First-principles data

a single Hf adatom on freestanding 1H-MoS2 monolayer with a vertical O_S + O_S substitutional pair was studied in HSE06+rVV10 on r²SCAN+rVV10 geometries (remark: not checked against measurements; the atom pulls one of the sheet's from its place), where its through-plane migration barrier across the sheet from the landing site equals 2.58 eV.
An ordered monolayer of the phosphonic acid C10H6F17O3P (R-PO(OH)2 → RPO3H* + ½ H2, R = 1H,1H,2H,2H-perfluorodecyl) on bare Re(0001) surface (surface density 3.05 molecules per nm², 1 in each cell) was studied in rev-vdW-DF2 (remark: this kind of calculation missed its lab check; such changes were mostly too negative), where its work function difference (coated minus uncoated) equals -0.50 eV.